Task: estimate the r²SCAN result for As on Si's site next to F on O's site in α-quartz SiO2 (P3221) (in its lowest form at each charge) (remark: not checked against measurements).
Answer: min eig(Pij), elastic dipole tensor, q = -2, EF − E_VBM = 0 (positive for expansion) -2.2 eV, second-largest principal value of the elastic dipole tensor Pij at q = -2 with the Fermi level at the valence band edge (positive sign for expansion) 1.5 eV and largest elastic dipole eigenvalue at charge -2, Fermi energy at the valence-band maximum (positive if the lattice expands) 7.5 eV

Q: What does r²SCAN give for F(C) in 3C-silicon carbide (F-43m) (ground-state configuration in each charge state) (remark: not checked against measurements)?
A: The min eig(Pij), elastic dipole tensor, q = +1, EF − E_VBM = 0 (positive for expansion) is -3.6 eV, the second-largest principal value of the elastic dipole tensor Pij at q = +1 with the Fermi level at the valence band edge (positive sign for expansion) is 6.6 eV and the largest elastic dipole eigenvalue at charge +1, Fermi energy at the valence-band maximum (positive if the lattice expands) is 17.0 eV.